DFT results

DFT (LDA) predicts that Bi substituting for Ta (next to 6 Te) in TaSeTe in P-6m2 (1 in 8) (remark: doubtful: it includes the strain energy of another functional's geometry) has an energy of substitution of 2.31 eV.

PBE+D3(BJ) predicts that a substitutional C impurity at the As site in InAlPAs in P3m1, No. 156 (1/9 substitution) (remark: doubtful: it includes the strain energy of another functional's geometry) has an energy of substitution of 1.98 eV.

r2SCAN+D3(BJ) gives Al substituting for Si in willemite-II Si3N4 in I-43d (1 in 24) an energy of substitution of 1.26 eV.

DFT-PBE gives a substitutional vanadium impurity at the Nb site in Ta2NbC3 in P-3m1, No. 164 (1/4 substitution) an energy of substitution of 0.54 eV.

PET-OMat-S+D3(BJ) (machine-learned potential) predicts that a substitutional Al impurity at the Hg site in Cd2HgS2Se in P3m1, No. 156 (1/4 substitution) has an energy of substitution of -1.52 eV.

DFT-r2SCAN gives a substitutional Nb impurity at the Ta site in TaV4Cr in F-43m, No. 216 (1/4 substitution) an energy of substitution of 0.27 eV.

DFT-PBE predicts that a substitutional Al impurity at the Si site in Ge2SiC in R3m, No. 160 (1/7 substitution) (remark: doubtful: it includes the strain energy of another functional's geometry) has an energy of substitution of 0.51 eV.

DFT-r2SCAN gives a substitutional Bi impurity at the Sb site in Ag3Pb3AuSb in Pmm2, No. 25 (1/4 substitution) (remark: doubtful: it includes the strain energy of another functional's geometry) an energy of substitution of 0.10 eV.